Computed values

Task: estimate the r2SCAN result for Ba$_2$Sr$_2$BeO$_5$ [P$\bar{1}$].
Answer: V/N 17.9 A^3/atom

Task: estimate the r2SCAN+U result for Gd3TiO6 [I-4m2].
Answer: V/N 13.8 A^3/atom

Task: estimate the r2SCAN result for NiPd$_6$Se$_4$ [P2$_1$].
Answer: V/N 17.1 A^3/atom

Task: estimate the r2SCAN result for AlHf$_3$N$_5$ [P2$_1$/m].
Answer: V/N 12.4 A^3/atom